DFT results

At the ωB97M-V//ωB97X-D3(BJ) level, gaseous Mn(CO) (name: carbonylmanganese) shows a Mn 4s contribution to the orbital from which the electron is removed in vertical ionisation of 100 % and an RMS radius of the orbital vacated by vertical ionization of 1.9 angstrom.